First-principles data

Calculations on a neutral Sc vacancy (next to 12 Al, 1 La and 3 Sc) in LaSc3Al8 (P3m1) (36-atom cell, from the pure elements) with PET-OMAD-S (machine-learned potential) yield a formation energy of 2.56 eV.
With HSE06+D3(BJ), we obtain for a neutral native Te interstitial (Te_i) in ReMo3S6Te2 (No. 25) (vs. pure elements, 24 atoms/cell) (remark: doubtful: it includes the strain energy of another functional's geometry) a formation energy of 2.29 eV.
Calculations on a neutral Co vacancy (next to 4 Al, 4 Co and 4 W) in TiWCo3Al3 (P-4m2) (32-atom cell, from the pure elements) with r2SCAN yield a formation energy of 2.12 eV.
Calculations on a neutral As antisite on the Hg site (As_Hg) (site 3 of 4) in Hg4CdAs2I4 (No. 4) (vs. pure elements, 44 atoms/cell) with r2SCAN yield a formation energy of 1.86 eV.
With r2SCAN, we obtain for a neutral Cu vacancy in PtPd6Cu (Fm-3m) (32-atom cell, from the pure elements) (remark: doubtful) a formation energy of 1.16 eV.
With PBEsol, we obtain for a neutral Ru monovacancy (V_Ru) in ThCr2Si2-type Ru2BaAs2 (No. 139) (vs. pure elements, 25 atoms/cell) a formation energy of 1.16 eV.
With PET-MAD-S 1.6 (machine-learned potential), we obtain for a neutral Cd monovacancy (V_Cd) in CdLi2Ge (No. 225) (vs. pure elements, 32 atoms/cell) a formation energy of 0.21 eV.
With r2SCAN+D3(BJ)-ATM+SOC, we obtain for a neutral Ga-on-Cu antisite (next to 7 Cu, 4 Ga and 1 Ge) in Cu4GaGe (C2/m) (24-atom cell, from the pure elements) (remark: doubtful: it includes the strain energy of another functional's geometry) a formation energy of 0.44 eV.
With PET-OMat-S (machine-learned potential), we obtain for a neutral B interstitial in Ta2NbN3 (P63/mmc) (48-atom cell, from the pure elements) a formation energy of 2.82 eV.
With PBEsol, we obtain for a neutral Ga monovacancy (V_Ga) in GaIn2Sb3 (No. 8) (vs. pure elements, 30 atoms/cell) (remark: doubtful) a formation energy of 1.91 eV.
With WC, we obtain for neutral Cu in an interstitial position (Cu_i) in VInBaF6 (No. 156) (vs. pure elements, 27 atoms/cell) (remark: doubtful: it includes the strain energy of another functional's geometry) a formation energy of 2.64 eV.
With r2SCAN+SOC, we obtain for a neutral C monovacancy (V_C) (site 3 of 8) in TaSiC2 (No. 160) (vs. pure elements, 48 atoms/cell) (remark: doubtful: it includes the strain energy of another functional's geometry) a formation energy of 2.60 eV.
With PET-OMAD-S (machine-learned potential), we obtain for a neutral Sr monovacancy (V_Sr) in Bi2Pd2Sr (No. 2) (vs. pure elements, 30 atoms/cell) a formation energy of 3.04 eV.
Calculations on a neutral Cs monovacancy (V_Cs) (10-fold site) in Cs3GeF7 (No. 127) (vs. pure elements, 44 atoms/cell) with PBEsol yield a formation energy of 5.73 eV.
Calculations on a neutral Ti vacancy in Ti4MoIr3 (I4/mmm) (32-atom cell, from the pure elements) with PBEsol yield a formation energy of 3.16 eV.
With MACE-MPA-0 (machine-learned potential), we obtain for neutral O in an interstitial position (O_i) in Au2Pd5Sb (No. 12) (vs. pure elements, 32 atoms/cell) a formation energy of 0.82 eV.
Calculations on a neutral Zn interstitial in Ba3Zn4Si4 (Immm) (33-atom cell, from the pure elements) with optPBE-vdW (remark: doubtful: it includes the strain energy of another functional's geometry) yield a formation energy of 1.38 eV.
Calculations on a neutral Hf monovacancy (V_Hf) (8-fold site) in Ru2TaHf3 (No. 123) (vs. pure elements, 24 atoms/cell) with PBEsol yield a formation energy of 4.58 eV.
With PBEsol, we obtain for a neutral Ni monovacancy (V_Ni) in nickel cyanamide (No. 63) (vs. pure elements, 32 atoms/cell) a formation energy of 0.95 eV.
Calculations on a neutral Ba monovacancy (V_Ba) in ZnSr2Ba (No. 12) (vs. pure elements, 32 atoms/cell) with PBEsol yield a formation energy of 1.60 eV.
Calculations on a neutral Ba monovacancy (V_Ba) (16-fold site) in In7Au2Ba3 (No. 12) (vs. pure elements, 36 atoms/cell) with PBEsol yield a formation energy of 2.18 eV.
Calculations on a neutral P monovacancy (V_P) in Ga2In2PSb3 (No. 156) (vs. pure elements, 32 atoms/cell) with LDA (remark: doubtful: it includes the strain energy of another functional's geometry) yield a formation energy of 2.30 eV.
With PBEsol, we obtain for a neutral Ru antisite on the Ge site (Ru_Ge) in RuNiLaGe2 (No. 119) (vs. pure elements, 25 atoms/cell) a formation energy of 1.98 eV.
With MS-B86bl, we obtain for a neutral Nb monovacancy (V_Nb) (5-fold site) in Nb2AlScO8 (No. 8) (vs. pure elements, 36 atoms/cell) (remark: doubtful: it includes the strain energy of another functional's geometry) a formation energy of 16.09 eV.
Calculations on neutral Ar in an interstitial position (Ar_i) in Cu2SiSe3 (No. 44) (vs. pure elements, 30 atoms/cell) with PBEsol yield a formation energy of 3.77 eV.
Calculations on a neutral Mo vacancy in NbWMo2Si8 (I4/mmm) (24-atom cell, from the pure elements) with optB88-vdW (remark: doubtful: it includes the strain energy of another functional's geometry) yield a formation energy of 3.72 eV.
With PBEsol, we obtain for a neutral N monovacancy (V_N) (site 1 of 5) in AlGa3InN5 (No. 44) (vs. pure elements, 50 atoms/cell) a formation energy of 4.28 eV.
Calculations on a neutral Mg vacancy (site 1 of 3) in Mg3Cd2Zn3S8 (Pm) (32-atom cell, from the pure elements) with r2SCAN yield a formation energy of 6.24 eV.
Calculations on a neutral F vacancy (site 2 of 2) in RbPd2F5 (Imma) (32-atom cell, from the pure elements) with PET-MAD-S 1.6 (machine-learned potential) yield a formation energy of 2.65 eV.
Calculations on a neutral Se monovacancy (V_Se) (site 3 of 4) in Bi4InSe7 (No. 164) (vs. pure elements, 36 atoms/cell) with r2SCAN+D3(BJ) yield a formation energy of 1.92 eV.
Calculations on a neutral La monovacancy (V_La) (next to 3 S and 3 Te) in La8AsTe4S3 (No. 166) (vs. pure elements, 32 atoms/cell) with HSE06 (remark: doubtful: it includes the strain energy of another functional's geometry) yield a formation energy of 2.35 eV.
With HSE06, we obtain for a neutral In-on-Ti antisite (15-fold site) in Ti3InN (Cmmm) (30-atom cell, from the pure elements) (remark: doubtful: it includes the strain energy of another functional's geometry) a formation energy of 2.58 eV.